r²SCAN+rVV10 shifted to the HSE06 gap gives Tl<sub>2</sub>AcScTe<sub>4</sub> (P2/m) a calculated absorption threshold measured from the band-gap energy of 1.06 eV, a threshold energy for direct absorption of 10 per micrometer of 2.41 eV, a direct absorption coefficient at 589 nm of 4.4 per μm and a theoretical maximum power conversion efficiency of a 0.5 μm thick solar cell from direct absorption of 9.7 %.